Computed values

NbV2Ga3F18 [P-1]; WC (remark: doubtful: it includes the strain energy of another functional's geometry); energy of mixing from NbGaF6 and VGaF6 in the R-3 structure 124.1 meV/atom